Calculated properties

monoclinic AlB7N8 (space group Cm, No. 8) by DFT-LDA => calculated Eg 1.79 eV
tetragonal AgInHf2O6 (space group P4/mmm, No. 123) by SCAN => calculated Eg 0.00 eV
cubic CsO4Cl (space group F-43m, No. 216) by PBE+D3(BJ) => calculated Eg 5.40 eV
monoclinic ordered Ga0.25Al0.75P0.5As0.5 (space group Pm, No. 6), +1.6% uniaxial strain along [001] by GW (G₀W₀@PBE) => calculated Eg 1.92 eV
rhombohedral ordered Mg0.75Zn0.25O (space group R-3m, No. 166), +1% uniaxial strain along [0001], other dimensions held by r2SCAN meta-GGA => calculated Eg 3.72 eV
cubic NaCl (space group Fm-3m, No. 225), on the lattice of NaBr by HSE06+D3(BJ) => calculated Eg 5.76 eV [measured: unstrained NaCl (phase not stated): band gap = 9.0 eV (84 K)]
In3Ga2Al3P8 (space group Cm), -0.75% biaxial strain in the (001) plane by PBE0@PBE => calculated Eg 2.65 eV
cubic Cs2TlBiF6 (space group Fm-3m, No. 225) by HSE06@PBE => calculated Eg 4.11 eV
TiSiC2 (space group R3m) by DFT (PBE) => calculated Eg 0.00 eV
Cr4AlPbC2 (space group P-6m2), on the lattice of Cr4AlGeC2 by DFT (PBEsol) => calculated Eg 0.00 eV
rhombohedral Ga3NO3 (space group R-3m, No. 166), +2% uniaxial strain along [11-20] by PBE+D3(BJ) => calculated Eg 1.62 eV
monoclinic ordered PbZr0.5Hf0.5O3 (space group Pm, No. 6) by HSE06@PBE => calculated Eg 3.74 eV
alpha-cristobalite-like CO2 by PBE0 => calculated Eg 9.80 eV
trigonal CrMoN2 (space group P-3m1, No. 164), P-3m1 order with 12% unlike pairs by DFT (PBE) => calculated Eg 0.00 eV
GaAlN2 (space group P3m1), +1.5% uniaxial strain along [1-100] by HSE06@PBE => calculated Eg 4.11 eV
tetragonal ordered Ge0.25Si0.75 (space group P-4m2, No. 115) by HSE06 hybrid DFT => calculated Eg 0.92 eV